Calculated properties

| Crystal | Symmetry | Case | Theory | Remark | Result |
|---|---|---|---|---|---|
| Ca5CAs2 | Pmc21 | - | r²SCAN+rVV10 | - | heat of formation -0.86 eV atom⁻¹ |
| BiO6Sc3 | R3, #146 | spin-unpolarized | r²SCAN+rVV10 | - | mass per unit volume 5.83 g/cm^3; E_coh per atom 6.44 eV atom⁻¹ |
| SrInO2(NO2) | P21/c | - | r2SCAN | - | mass per unit volume 4.81 g/cm^3; decomposition energy ΔE_d (compound minus competing phases) 80 meV/atom; E_coh per atom 4.57 eV atom⁻¹ |
| CuSi2V | C2, #5 | - | r2SCAN | - | heat of formation -0.19 eV atom⁻¹ |
| AlGa2SbTe6 | P2_1/c, #14 | - | r²SCAN+rVV10 | - | cell volume per atom 32.8 Å^3/atom |
| GaTa3N6 | Ia-3 | - | r2SCAN | - | mass per unit volume 10.18 g/cm^3; decomposition energy ΔE_d (compound minus competing phases) 134 meV/atom; E_coh per atom 6.56 eV atom⁻¹ |
| diplatinum trioxide (Pt2O3) | Cmmm, #65 | - | r2SCAN | - | heat of formation -0.42 eV atom⁻¹ |
| Y2C3Sb | P-1 | - | r²SCAN+rVV10 | - | cell volume per atom 18.0 Å^3/atom |
| NbNiP2 | P-3m1, #164 | - | r²SCAN+rVV10 | - | net magnetization 0.00 μB per atom |
| Ca4ZrSi4O14·5H2O | P1 | - | r²SCAN+rVV10 | - | bulk modulus B_0 86 GPa |
| (110) antifluorite dimagnesium germanide surface | Fm-3m, #225 | - | r2SCAN | - | surface formation energy 0.84 J/m^2 |
| Ge3In2Sb2 | Pc, #7 | - | r²SCAN+rVV10 | - | decomposition energy ΔE_d (compound minus competing phases) 66 meV/atom; E_coh per atom 3.34 eV atom⁻¹ |
| Hf2InMn | P4/mmm, #123 | double counting: fixed, bands: pbesol, kelvin: 600 | PBEsol+DMFT at 600 K with a fixed double counting | - | proportion of states on the magnetic ions at the poorer edge of the DMFT band gap, defined as 0 if the gap is absent or set by a broad band 0.00 % |
| (110) Ba3Fe2O8 surface | C2/m, #12 | - | r2SCAN | may be polar | surface formation energy 0.57 J/m^2 |
| Ni2Mo2Cl11 | P-1 | - | the RPA on the spins' coupling (on r²SCAN+U's orbitals) | - | FM stabilisation energy in the random-phase approximation (RPA) -76 meV per magnetic atom |
| ordered Ta0.5Nb0.5Sb | Imm2, #44 | - | r²SCAN+rVV10 | - | cell volume per atom 21.0 Å^3/atom |